Simulation summary

crystal; space group; case; theory; calculated band gap [eV]; expt.
GeBiO₂I; I4mm; -; DSH; 2.99; -
ordered In₀.₂Al₀.₈P₀.₆As₀.₄; I4̄m2; -; r2SCAN+D3(BJ); 1.53; -
TiBaP₂S₈; P3̄; (0001) biaxial strain, ε = +1.5%; HSE06; 1.56; -
2H delafossite silver aluminate; -; +3% axial strain along [0001] at fixed cross-section; r2SCAN; 1.60; unstrained AgAlO2 (β, cristobalite type): band gap = 2.95 eV